harmonic transition-state theory on RPBE//rev-vdW-DF2 gives CH3C(O)2CHC(CH3)O* → CH3C(CH)O* + CH3C(O)O* on Mo(321) a log10 of the forward rate constant in s⁻¹ (200 °C) of 6.3, a log10 of the forward rate constant in s⁻¹ (300 °C) of 7.5, a log10 of the forward rate constant in s⁻¹ (400 °C) of 8.4 and a log10 of the backward rate constant in s⁻¹ (300 °C, per site at unit coverages) of -3.1.
harmonic transition-state theory on r2SCAN+rVV10//rev-vdW-DF2 predicts that the dissociation of adsorbed RuO4 into adsorbed RuO3 and O on H-precovered Ru(0001) (7.9 H atoms per nm²) (slab area 1.02 × 10⁻¹⁴ cm² per cell) (remark: the same calculation in rev-vdW-DF2 missed its lab check on clean surfaces' barriers; an adsorbed state may be short-lived; it may split as it lands; no saddle, as the path falls straight to the products; may be too fast, as any rise to the separated fragments isn't counted) has a log10 of the forward rate constant in s⁻¹ (200 °C) of 12.9, a log10 of the forward rate constant in s⁻¹ (300 °C) of 12.8 and a log10 of the forward rate constant in s⁻¹ (400 °C) of 12.8.